Computed values

Within ωB97M-V/SMD//B3LYP-D4 with no outer waters, the aqueous conversion of [Rh(C2H7NO)(H2O)4]³⁺ (octahedral, singlet, ligand bound by 1 alcohol OH and 1 amine N, protonated at coordinated alcohol O) to [Rh(C2H7NO)(H2O)5]³⁺ (octahedral, singlet, ligand bound by 1 amine N, protonated at alcohol O) (balanced by liquid water; ligand, in any protonation state: ethanolamine) (remark: not checked against measurements; a structure keeps a stray imaginary mode) is found to have a standard Gibbs energy change at 25 °C of 15.3 kJ/mol.
Within r2SCAN-D4/SMD//B3LYP-D4 with no outer waters, the aqueous conversion of [Ce(O2)(H2O)7]²⁺ (distorted tricapped trigonal prismatic, singlet, ligand bound by 2 O) to [Ce(O2)(H2O)5]²⁺ (pentagonal bipyramidal, singlet, ligand bound by 2 O) (balanced by liquid water; ligand, in any protonation state: peroxide) (remark: not checked against measurements) is found to have a standard Gibbs energy change at 25 °C of 14.4 kJ/mol.
Within PBE0-D3(BJ)/SMD//B3LYP-D4 with no outer waters, the aqueous conversion of [Ti(C5H7O2)2(H2O)2]²⁺ (octahedral, singlet, ligand bound by 4 carbonyl O) to [Ti(C5H7O2)2(H2O)3]²⁺ (capped trigonal prismatic, singlet, ligand bound by 4 carbonyl O) (balanced by liquid water; ligand, in any protonation state: acetylacetonate) (remark: not checked against measurements) is found to have a standard Gibbs energy change at 25 °C of 24.0 kJ/mol.
the aqueous conversion of [Ti(C4H4O6)(H2O)4]⁺ (octahedral, doublet, ligand bound by 1 alcohol O and 1 carboxyl O, protonated at alcohol O and carboxyl O) to [Ti(C4H4O6)(H2O)5]⁺ (pentagonal bipyramidal, doublet, ligand bound by 1 alcohol O and 1 carboxyl O, protonated at alcohol O and carboxyl O) (balanced by liquid water; ligand, in any protonation state: L-tartrate) was studied in ωB97M-V/SMD//B3LYP-D4 with no outer waters (remark: not checked against measurements), where its standard Gibbs energy change at 25 °C equals 22.7 kJ/mol.
the aqueous conversion of [Sr(C6H5O2)(H2O)7]⁺ (square antiprismatic, singlet, ligand bound by 1 phenolic O, protonated at phenolic O) to [Sr(C6H5O2)(H2O)5]⁺ (pentagonal bipyramidal, singlet, ligand bound by 1 phenolic O and 1 phenolic OH, protonated at coordinated phenolic O) (balanced by liquid water; ligand, in any protonation state: catecholate) was studied in r2SCAN-D4/SMD//B3LYP-D4 with no outer waters (remark: not checked against measurements), where its standard Gibbs energy change at 25 °C equals 2.6 kJ/mol.
Within ωB97M-V/SMD//B3LYP-D4 with no outer waters, the aqueous conversion of [Ce(C3H6NO2)(H2O)7]²⁺ (capped square antiprismatic, doublet, ligand bound by 1 amine N and 1 carboxyl O) to [Ce(C3H6NO2)(H2O)7]²⁺ (dodecahedral, doublet, ligand bound by 1 carboxyl O) (ligand, in any protonation state: L-alaninate) (remark: not checked against measurements) is found to have a standard Gibbs energy change at 25 °C of 13.9 kJ/mol.
the aqueous conversion of [In(C2H3O2)3(H2O)3] (octahedral, singlet, ligand bound by 3 carboxyl O) to [In(C2H3O2)3(H2O)] (capped trigonal prismatic, singlet, ligand bound by 6 carboxyl O) (balanced by liquid water; ligand, in any protonation state: acetate) was studied in ωB97M-V/SMD//B3LYP-D4 with no outer waters (remark: not checked against measurements), where its standard Gibbs energy change at 25 °C equals -14.8 kJ/mol.
Within PBE0-D3(BJ)/SMD//B3LYP-D4 with no outer waters, the aqueous conversion of [Hf(C9H6NO)(OH)5]²⁻ (pentagonal bipyramidal, singlet, ligand bound by 1 phenolic O and 1 ring N) to [Hf(C9H6NO)(OH)5]²⁻ (octahedral, singlet, ligand bound by 1 phenolic O) (ligand, in any protonation state: 8-hydroxyquinolinate) (remark: not checked against measurements) is found to have a standard Gibbs energy change at 25 °C of -5.6 kJ/mol.